Computed values

Task: estimate the DFT-r2SCAN result for an excess W atom dissolved in fluorosilicate glass (SiOF) at 7% F (charge 0, mean over cells) (remark: the glass is a bond-switching model; an electronic state is unsure).
Answer: Bader charge of W (at the transition state of migration) 0.78 e, net spin moment (at the transition state of migration) 2.7 μB, distance from W to its nearest atom (at the transition state of migration) 2.06 Å and strain energy of the glass (at the transition state of migration) 6.53 eV

Q: What does DFT-r2SCAN give for vacancy-mediated migration of tungsten in AlOs in Pm$\bar{3}$m (starting from W on Os's site and a vacancy of Os, whose lowest pair has W moved to Al's site)?
A: The Bader charge of W (at the transition state) is 0.59 e, the magnetic moment of W (at the transition state) is 0 μB, the relaxation volume (at the transition state) is 9.9 Å³, the shortest W-Os distance (at the transition state) is 2.43 Å and the shortest W-Al distance (at the transition state) is 2.77 Å.

Task: estimate the DFT-r2SCAN result for W migration by the vacancy mechanism in MoC in P-6m2 (on Mo's site, paired with a vacancy of Mo).
Answer: Bader charge of W (at the transition state) 1.72 e, magnetic moment of W (at the transition state) 0 μB, relaxation volume (at the transition state) 0.4 Å³, shortest W-C distance (at the transition state) 1.97 Å and shortest W-Mo distance (at the transition state) 2.45 Å

Task: estimate the r2SCAN on r2SCAN+rVV10 geometries result for a surface W atom (bonded to 10 W, and to 2 C of the adsorbate; 0.1 Å above the adsorbate-free surface's top heavy atom; one of 2 alike) beside the adsorbed product of the step CoCp2 → Co(C5H5)* + C5H5* on clean W(110) surface (coverage 0.88 per nm²) (remark: the product may have lower forms).
Answer: Bader charge of W (ground state) 0.21 e and Bader charge of W (with the core hole, counting its charge) -0.38 e

Q: What does DFT-r2SCAN give for an extra W atom in amorphous GeS2 (charge 0, mean over cells) (remark: a learned potential made the glass; a saddle is unconfirmed)?
A: The Bader charge of W (at the transition state of migration) is 1.54 e, the net spin moment (at the transition state of migration) is 0.0 μB, the distance from W to its nearest atom (at the transition state of migration) is 2.10 Å and the strain energy of the glass (at the transition state of migration) is 6.68 eV.